* Y<sub>6</sub>Pd<sub>5</sub>Au (Immm): r2SCAN plasma frequency 5.70 eV, rms Fermi velocity 6.71 ×10⁵ m/s, resistivity times mean free path 10.6 ×10⁻¹⁶ Ω m², lowest plasma frequency 5.50 eV, highest plasma frequency 5.90 eV, resistivity times mean free path along best axis 10.0 ×10⁻¹⁶ Ω m²
* TiRhIn<sub>5</sub> (P4/mmm): r2SCAN net magnetic moment 0.00 μB per atom
* C<sub>11</sub>H<sub>6</sub>AgNO<sub>4</sub> (P-1): r2SCAN+rVV10 distance to the next valence band 0.00 eV
* C<sub>17</sub>H<sub>17</sub>NO<sub>3</sub> (P2<sub>1</sub>/m): r2SCAN+rVV10 energy above hull 240 meV/atom, cohesive energy 4.97 eV/atom, density 1.43 g/cm³
* La2Pd4AuGe3 (P-4m2): r2SCAN field gradient Vzz (La) -2.60 ×10²¹ V/m², field gradient's asymmetry (La) 0.36, quadrupole coupling size (La) 12.9 MHz, highest NQR line (La) 2.73 MHz
* orthorhombic BaPuO<sub>3</sub>: r2SCAN mean electron effective mass 4.70 electron masses
* LaGa3 (P63/mmc): r2SCAN absorption of a small sphere in water (400 to 700 nm) 14 μm²/μm³, absorption of a small sphere in water (700 to 1350 nm) 3.0 μm²/μm³
* CaTaIr (P4/nmm): r2SCAN interband ε2 (0.5 eV) 26, interband ε2 (0.75 eV) 20, interband ε2 (1 eV) 11, interband ε2 (1.25 eV) 8.8, interband ε2 (1.5 eV) 5.6, interband ε2 (2 eV) 12
* MnInPaO<sub>6</sub> (P312): r2SCAN+U formation energy -2.63 eV per atom
* VCr2Ga2 (C2/m): r2SCAN log moment slope with log volume 1.01, hydrostatic bulk modulus 103 GPa
* SrHf<sub>4</sub>N<sub>6</sub> (Cmcm): HSE06 calculated band gap 1.39 eV
* TlMo<sub>3</sub>O<sub>8</sub> (C2/m): r2SCAN+U net magnetic moment 0.00 μB per atom
* FeV<sub>2</sub>O<sub>6</sub> (C2/m): r2SCAN+U distance to the next valence band of its spin 0.83 eV
* Cu2RhTeO6 (P-1): r2SCAN+U net magnetic moment 0.10 μB per atom
* YFe<sub>3</sub>Ge<sub>2</sub> (C2/m): r2SCAN electrons per atom (filled shells, Ge 4p) 3.2, band centre from the Fermi level (filled shells, Ge 4p) -3.53 eV
* NiNb<sub>3</sub>Se<sub>6</sub> (P6<sub>3</sub>22): r2SCAN electrons per atom (filled shells, Ni 3d) 8.6, band centre from the Fermi level (filled shells, Ni 3d) -2.61 eV, electrons per atom (filled shells, Nb 4d) 4.2, band centre from the Fermi level (filled shells, Nb 4d) -2.71 eV, electrons per atom (filled shells, Se 4p) 4.4, band centre from the Fermi level (filled shells, Se 4p) -3.58 eV
* Au<sub>5</sub>Zn<sub>5</sub>Al<sub>2</sub> (R-3m): r2SCAN electrons per atom (filled shells, Au 5d) 9.7, band centre from the Fermi level (filled shells, Au 5d) -5.41 eV, electrons per atom (filled shells, Zn 3d) 10, band centre from the Fermi level (filled shells, Zn 3d) -7.85 eV, electrons per atom (filled shells, Al 3p) 3.0, band centre from the Fermi level (filled shells, Al 3p) -4.02 eV
* V5B2P (I4/mcm): r2SCAN mean Bader charge (V) 0.92 e, mean Bader charge (B) -1.39 e, mean Bader charge (P) -1.84 e
* Tl<sub>2</sub>PdAs<sub>2</sub>Se<sub>6</sub> (P-3): r2SCAN+rVV10 nearest neighbours (As–Se) 2.40 Å, nearest neighbours (Pd–Se) 2.52 Å, nearest neighbours (Tl–As) 3.19 Å
* Pd<sub>6</sub>Zn (R-3m): r2SCAN net magnetic moment 0.00 μB per atom
* RhPt6In (C2/m): r2SCAN electrons per atom (filled shells, Rh 4d) 8.2, band centre from the Fermi level (filled shells, Rh 4d) -2.64 eV, electrons per atom (filled shells, Pt 5d) 9.0, band centre from the Fermi level (filled shells, Pt 5d) -3.29 eV, electrons per atom (filled shells, In 5s) 1.1, band centre from the Fermi level (filled shells, In 5s) -7.16 eV
* MnFe<sub>2</sub> (Cmcm): r2SCAN colour CIELAB (L*) 78, colour CIELAB (a*) 0.00, colour CIELAB (b*) 1, colour CIELAB (C*) 1
* Zr<sub>6</sub>NiZn<sub>5</sub> (Immm): r2SCAN electrons per atom (filled shells, Zr 4d) 3.5, band centre from the Fermi level (filled shells, Zr 4d) -1.83 eV, electrons per atom (filled shells, Ni 3d) 8.7, band centre from the Fermi level (filled shells, Ni 3d) -2.62 eV, electrons per atom (filled shells, Zn 3d) 9.9, band centre from the Fermi level (filled shells, Zn 3d) -7.35 eV
* Ti<sub>4</sub>C<sub>3</sub> (R-3m): r2SCAN plasma frequency 2.86 eV, rms Fermi velocity 3.14 ×10⁵ m/s, resistivity times mean free path 20.0 ×10⁻¹⁶ Ω m², lowest plasma frequency 2.35 eV, highest plasma frequency 3.09 eV, resistivity times mean free path along best axis 17.4 ×10⁻¹⁶ Ω m²